IrCr2BiO8 in Cmmm by MVS (remark: doubtful) => net magnetic moment μ 0.3 μ_B/atom
PbGaF5 in C2/c by HSE06 => optical absorption threshold at 10 per micron 6.610 eV, spectral reflectance at 589 nm 5.265 %, refractive index at 589 nm 1.595, extinction coefficient at 589 nm 0.000, refractive index at 193 nm 2.087, extinction coefficient at 193 nm 0.035
NaAg2AlCl6 in R3, +2.4% biaxial strain in the (10-10) plane by AM05 => calculated minimum direct energy gap 2.658 eV
InSb3S2Te4 in Pm, +2% biaxial strain in the (001) plane by r²SCAN+D3(BJ) => atomic volume 30 Å3/atom
MnNi2Mg3 in P4/mmm by r2SCAN (remark: not the ground state) => net magnetic moment μ 0.0 μ_B/atom
Cd3ZnS2Te2 in R3m, -1% biaxial strain in the (0001) plane by HSE06 => calculated E_gap 0.9 eV
Ba3TiO5 in P-43m by PBEsol => electron effective mass 0.43 m_e
Hf2TaSe4Te2 in C2/m by LDA (remark: doubtful: it includes the strain energy of another functional's geometry) => ΔEf -0.9 eV per atom
Cu3Se2 in R32, at 12 GPa by PBEsol => electronic density of states near the Fermi level (within about 0.2 eV) 0.753 states/eV per atom
BaCa3S4 in Cmmm, Cmmm order by HSE06 => calculated E_gap 3.2 eV
Pd3Nb2S8 in P-3m1 by HSE06+D3(BJ) => ΔEf -0.7 eV per atom
Pb2CdSnS4 in R3m by MS-B86bl (remark: doubtful: it includes the strain energy of another functional's geometry) => ΔEf -0.4 eV per atom
CCl2F3I in Cmce, +2.4% uniaxial strain along [001] by rev-vdW-DF2 => calculated minimum direct energy gap 1.971 eV
Hf3Cr2In3 in Immm, no spin by optB88-vdW => electronic density of states near the Fermi level (within about 0.4 eV) 1.136 states/eV per atom
Ca2AgCuS2F2 in P-4m2, on the lattice of Sr2AgCuS2F2 by B1WC => calculated minimum direct energy gap 2.013 eV, median energy of optical transitions 6.703 eV
HfS3 in Cmcm by r2SCAN => calculated E_gap 1.3 eV [measured: HfS3 (ZrSe3 type, P21/m): optical gap 2.8 eV (optical absorption)]